Task: estimate the r²SCAN result for the Ta3Zr/amorphous zirconia interface (remark: a learned potential made the glass).
Answer: Φm,vac (separated metal slab) 3.700 eV and work per unit area to separate the interface without relaxation 3.948 J/m2

Q: What does r²SCAN give for the crystalline AlMo/amorphous hafnium oxide interface, interfacial oxygen 7 nm⁻² (remark: a learned potential made the glass)?
A: The Φm,vac (separated metal slab) is 4.759 eV and the work per unit area to separate the interface without relaxation is 2.793 J/m2.

Task: estimate the r²SCAN result for the Co3Mn/amorphous zirconia interface (remark: a learned potential made the glass).
Answer: Φm,vac (separated metal slab) 4.202 eV and work per unit area to separate the interface without relaxation 2.153 J/m2

Task: estimate the r²SCAN result for crystalline Zr3HfC4 on amorphous ZrO2 with 4.5 O/nm² between them (remark: a learned potential made the glass).
Answer: Φm,vac (separated metal slab) 4.605 eV